Computed values

HgSc2Se4 (#10) | r2SCAN+rVV10 | density 5.59 g/cm3 | E<sub>compound</sub> − E<sub>competing</sub> phases 91 meV atom⁻¹ | E<sub>coh</sub> 4.25 eV atom⁻¹
Lu2NiGe3 (P6/mmm), compare: mixture | PBEsol | PBEsol equilibrium volume 18.14 Å³/atom | formation energy calculated with the PBEsol functional -0.698 eV atom⁻¹
KSiBO<sub>4</sub> (P31c) | r²SCAN | r2SCAN starting-point direct band gap 6.09 eV
B<sub>3</sub>O<sub>4</sub>F (Ama2) | r²SCAN | cell volume per atom 7.5 Å³/atom
Ag<sub>3</sub>Cr<sub>2</sub>F<sub>12</sub> (P-3) | r2SCAN+U | cell volume per atom 20.4 Å³/atom
Fe<sub>3</sub>W<sub>7</sub>N<sub>12</sub> (C2/m) | PBEsol (remark: the magnetic order is undecided) | site magnetic moment (max.) 2.70 μB | μ_0M_s 0.51 T | magnitude of the spin polarization at the Fermi level 22 %
PbLu<sub>2</sub>O<sub>4</sub> (Cmcm) | an optimally tuned hybrid (PBE-based, with a spin-orbit correction) | calculated lowest direct band gap minus fundamental band gap from the optimally tuned hybrid 0.00 eV
Ba<sub>2</sub>Cu<sub>2</sub>O<sub>5</sub> (Pbam) | r²SCAN | enthalpy of formation -1.68 eV atom⁻¹
CrVO4-type indium phosphate | PBE | net magnetic moment μ 0.00 μ_B/atom
TlCuHfSe<sub>3</sub> (Cmcm) | r²SCAN | net magnetic moment μ 0.00 μ_B/atom
cobalt chromate (I-4), transition: Néel | r2SCAN linear response, mean field | mean-field T_N from linear-response exchange constants 48 K
BaZnGe<sub>2</sub>Se<sub>6</sub> (P1) | PBEsol | enthalpy of formation -0.72 eV atom⁻¹
NbVB4 (Immm) | r²SCAN | cell volume per atom 8.6 Å³/atom
La2SiN3H (Immm) | r²SCAN | compression modulus 167 GPa
VO (Cmcm) | r²SCAN | net magnetic moment μ 0.00 μ_B/atom
LiCrS<sub>2</sub> (I4<sub>1</sub>/amd) | r2SCAN+rVV10 | enthalpy of formation -1.18 eV atom⁻¹